DFT results

Formula  System  Theory  Remark  Impurity segregation energy at the most favourable site with respect to a substitutional lattice site in bulk MoSi2 (negative = exothermic) [eV]
MoSi2 (C11b), (103)[010] symmetric tilt GB, P on Mo site  areal solute density 1/0.99 nm⁻²  RPBE  not checked against measurements  -1.27